Calculated properties

| Crystal | Space group | Functional | Occupation n_4d per Nb atom | Occupied Nb 4d band center relative to the Fermi level [eV] | Occupation n_3d per Fe atom | Occupied Fe 3d band center relative to the Fermi level [eV] | Occupation n_3p per P atom | Occupied P 3p band center relative to the Fermi level [eV] |
|---|---|---|---|---|---|---|---|---|
| Nb4FeP | P4/mcc | r2SCAN | 4.3 | -2.14 | 6.7 | -2.41 | 3.5 | -5.13 |